Calculations on an O atom (bonded to 1 In and 2 Zn; 3.97 Å from the defect) at an O vacancy holding one H (charge +1; as H on metal; the missing O was bonded to 1 In, 1 Ga and 1 Zn; nearest metals Ga at 1.6 Å, Zn at 2.0 Å, In at 2.4 Å, Zn at 3.5 Å and Zn at 3.7 Å) in In-Ga-Zn oxide (amorphous, 2:1:2 metal atomic ratio) with LAK on r²SCAN geometries (remark: such values missed their lab check; a learned potential made the glass) yield a quadrupole coupling C_Q of ¹⁷O of 3.75 MHz.
Calculations on an O atom (bonded to 2 Ga and 2 Zn at 1.88 to 2.17 Å) in amorphous InGaZnO4 with a low mass density of 5.24 g cm⁻³ (melt-quench model no. 3, without defects) with r²SCAN with semicore states (remark: such values missed their lab check; a learned potential made the glass) yield a quadrupole coupling C_Q of ¹⁷O of 2.24 MHz.
Calculations on an O atom (bonded to 2 In and 2 Zn at 1.94 to 2.37 Å) in In-Ga-Zn oxide (amorphous, 5:1:3 metal atomic ratio) (melt-quench model no. 4, without defects) with r²SCAN with semicore states (remark: such values missed their lab check; a learned potential made the glass) yield a quadrupole coupling C_Q of ¹⁷O of 2.37 MHz.
Calculations on an O atom (bonded to 2 Ga and 1 Zn; 3.12 Å from the defect) at interstitial H (charge +1; as a hydroxyl; nearest metals Zn at 2.4 Å, Ga at 2.6 Å, Ga at 2.6 Å, Zn at 2.8 Å and Zn at 2.8 Å) in amorphous Ga-Zn oxide (Ga:Zn = 5:1) with HSE06 on r²SCAN geometries (remark: such values missed their lab check; a learned potential made the glass) yield a quadrupole coupling C_Q of ¹⁷O of 6.08 MHz.
Calculations on an O atom (bonded to 4 In; 2.95 Å from the defect) at an O vacancy (charge 0; the missing O was bonded to 3 In; nearest metals In at 1.4 Å, In at 2.1 Å, In at 2.4 Å, In at 3.3 Å and In at 3.3 Å) in amorphous In-Zn oxide (In:Zn = 2:1) with HSE06 on r²SCAN geometries (remark: such values missed their lab check; a learned potential made the glass) yield a quadrupole coupling C_Q of ¹⁷O of -2.50 MHz.
Calculations on an O atom (bonded to 2 In, 1 Ga and 1 Zn at 1.86 to 2.50 Å) in In-Ga-Zn oxide (amorphous, 2:1:1 metal atomic ratio) (melt-quench model no. 7, without defects) with LAK on r²SCAN geometries (remark: such values missed their lab check; a learned potential made the glass; the sign means little, as η is near 1) yield a quadrupole coupling C_Q of ¹⁷O of -3.16 MHz.
Calculations on an O atom (bonded to 1 Ga and 2 Zn; 3.33 Å from the defect) at interstitial H (charge -1; as H on metal; nearest metals In at 1.8 Å, Ga at 2.4 Å, Zn at 2.6 Å, Zn at 2.7 Å and Ga at 3.3 Å) in In-Ga-Zn oxide (amorphous, 1:1:4 metal atomic ratio) with HSE06 on r²SCAN geometries (remark: such values missed their lab check; a learned potential made the glass; usually not the lowest form at this charge) yield a quadrupole coupling C_Q of ¹⁷O of 5.60 MHz.
Calculations on an O atom (bonded to 2 In and 1 Ga; 3.13 Å from the defect) at interstitial H (charge -1; as H on metal; nearest metals In at 1.8 Å, In at 2.0 Å, Ga at 2.8 Å, In at 3.0 Å and Ga at 3.1 Å) in amorphous In-Ga oxide (In:Ga = 3:1) with HSE06 on r²SCAN geometries (remark: such values missed their lab check; a learned potential made the glass; usually not the lowest form at this charge) yield a quadrupole coupling C_Q of ¹⁷O of 5.87 MHz.